We ran DFT (PBE) on a (11-20)-oriented surface of trigonal ordered MgS0.5Se0.5 [No. 156] (8.3 Å thick film) and found that its ionization energy is 6.30 eV. Experiment gives AlAs (F-43m) an ionisation energy of 6 eV. When a (10-10)-oriented surface of wurtzite AlAs (14.0 Å thick film) is calculated with DFT (PBE), the ionization energy is 5.32 eV.